Calculated properties

RPBE//rev-vdW-DF2 gives the elementary step CH3CH2CH2* + * → CH3CHCH2* + H* on Ru(10-15) (remark: not checked against measurements) a ΔE_r (each adsorbed species calculated separately) of -0.49 eV.

optB88-vdW//rev-vdW-DF2 predicts that the reaction CH3C(CH3)N* + O* → CH3C(CH2)N* + OH* on the Mo(321) surface (remark: not checked against measurements) has a ΔE_r (each adsorbed species calculated separately) of 0.10 eV.